DFT-LDA run on SnTa2HfSe8 (space group P2/m), two-dimensional (2D) nanosheet, 2-layer finished: theoretical Eg = 0.00 eV
HSE06 hybrid DFT run on Zn8S3Se5 (space group R3m) finished: theoretical maximum bandgap in the neighbourhood of the Fermi energy = 2.528 eV, theoretical E_LUMO − E_HOMO = 2.528 eV
HSE06 hybrid DFT run on GaAgPd2(1 1 0) slab (space group P4/mmm), thickness t = 8.2 Å (remark: doubtful) finished: near-Fermi-level density of states (DOS, window half-width ≈ 0.2 eV) = 0.218 states/eV per atom
r2SCAN meta-GGA run on AgPdF4 (space group P21/c), Pd_i×, 24-atom supercell, referenced to the pure elements finished: energy of formation = 1.24 eV
r2SCAN+D3(BJ)-ATM run on wurtzite CdTe (space group P63mc), Cu substituting for Cd, 1 in 18 finished: substitution energy E_sub = 1.52 eV
DFT (PBEsol) run on CrTaB2 (space group Pm) finished: cell volume per atom = 9.7 Å³/atom
DFT (PBEsol) run on Co2Pt (space group I41/amd), (001) surface, 11.0 Å film finished: mean NN distance = 2.488 Å, slab thickness d between the centres of the outermost atoms = 9.040 Å, separation of the closest pair of atoms = 2.422 Å
BLYP run on CdBa2P2(1 1 0) slab (space group Cmc21), thickness t = 12.9 Å finished: electron affinity (EA) = 0.83 eV